Simulation summary

| compound | case | functional | remark | result |
|---|---|---|---|---|
| a-SiO<sub>2</sub> slab with 4.1 surface OH per nm² | reaction O-H* + Mo(PhEt)2 → O-Mo(PhEt)(PhEt·H)* (Mo(PhEt)2 = bis(ethylbenzene)molybdenum) at a full inhibitor layer of bis(dimethylamino)dimethylsilane (bound by SiMe2(NMe2)2 + H* → SiC4H12N* + C2H7N; 2.1 per nm²), slab cell with a surface area of 1.45 nm² | optB88-vdW//r²SCAN+rVV10 | not checked against measurements; one patch of a glass that a learned potential made; the slab has a lower form | transition-state energy (relative to the separated reactants) 1.25 eV; activation barrier (from the adsorbed state) 2.31 eV; shift of the transition-state energy by the inhibitor (inhibited less uninhibited surface, each at its best site) 1.75 eV; reaction energy (from the separated reactants to the adsorbed products) 0.33 eV |
| clean (0001) facet of Ru | reaction Ti(NMe2)4 → C8H23N4Ti* + H* (by C-H scission; Ti(NMe2)4 = tetrakis(dimethylamido)titanium) at a full inhibitor layer of (dimethylamino)trimethylsilane (bound by SiMe3(NMe2) → SiC5H14N* + ½ H2; 1.9 per nm²), less one molecule per cell,, slab cell with a surface area of 1.57 nm² | r²SCAN+rVV10 | not checked against measurements; an unconfirmed saddle; the inhibitors move aside, over an unknown barrier | transition-state energy (relative to the separated reactants) -2.32 eV; shift of the transition-state energy by the inhibitor (inhibited less uninhibited surface, each at its best site) 1.03 eV |
| a-Si<sub>3</sub>N<sub>4</sub> with an areal density of 4.3 per nm² for NH<sub>2</sub> and 4.3 per nm² for NH | reaction [C4H7O2]* + MoO2Cl2 → Cl* + [C4H7O2]MoO2Cl at a full inhibitor layer of butanoic acid (bound by nPrCOOH + NH2* → C4H7O2* + NH3; 4.3 per nm²), less one molecule per cell,, slab cell with a surface area of 1.16 nm² | ωB97M-V//r²SCAN+rVV10 | not checked against measurements; an unconfirmed saddle; its edge-sharing tetrahedra may be unusually reactive; one patch of a glass that a learned potential made; the slab has a lower form | transition-state energy (relative to the separated reactants) 0.79 eV; activation barrier (from the adsorbed state) 1.67 eV |